Calculations on hexagonal Al4SiC4 with G0W0@r2SCAN yield a theoretical lowest direct energy gap at the G0W0 level including spin–orbit interaction of 2.92 eV and a smallest vertical gap minus band gap by single-shot GW including spin-orbit effects of 0.71 eV.
Calculations on rhombohedral KIrSe2 (space group R-3m) with G0W0@r2SCAN (with r2SCAN's spin-orbit coupling added) yield a theoretical lowest direct energy gap at the G0W0 level including spin–orbit interaction of 1.87 eV and a smallest vertical gap minus band gap by single-shot GW including spin-orbit effects of 0.14 eV.
Calculations on rhombohedral KTlO2 (space group R-3m) with G0W0@r2SCAN (with r2SCAN's spin-orbit coupling added) yield a theoretical lowest direct energy gap at the G0W0 level including spin–orbit interaction of 2.32 eV and a smallest vertical gap minus band gap by single-shot GW including spin-orbit effects of 0.13 eV.
With G0W0@r2SCAN, we obtain for warwickite MgScO(BO3) a theoretical lowest direct energy gap at the G0W0 level including spin–orbit interaction of 7.79 eV and a smallest vertical gap minus band gap by single-shot GW including spin-orbit effects of 0.00 eV.
Calculations on monoclinic CdZn2Se3 (space group Cc) with G0W0@r2SCAN (with r2SCAN's spin-orbit coupling added) yield a theoretical lowest direct energy gap at the G0W0 level including spin–orbit interaction of 2.18 eV and a smallest vertical gap minus band gap by single-shot GW including spin-orbit effects of 0.00 eV.
With G0W0@r2SCAN (with r2SCAN's spin-orbit coupling added), we obtain for monoclinic Cs2Mg3SnP4 (space group Cm) a theoretical lowest direct energy gap at the G0W0 level including spin–orbit interaction of 1.10 eV and a smallest vertical gap minus band gap by single-shot GW including spin-orbit effects of 0.00 eV.
Calculations on monoclinic RbSH (space group P21/m) with G0W0@r2SCAN (with r2SCAN's spin-orbit coupling added) yield a theoretical lowest direct energy gap at the G0W0 level including spin–orbit interaction of 5.77 eV and a smallest vertical gap minus band gap by single-shot GW including spin-orbit effects of 0.00 eV.
With G0W0@r2SCAN (with r2SCAN's spin-orbit coupling added), we obtain for wurtzite MgSe (space group P63mc) a theoretical lowest direct energy gap at the G0W0 level including spin–orbit interaction of 4.47 eV and a smallest vertical gap minus band gap by single-shot GW including spin-orbit effects of 0.00 eV.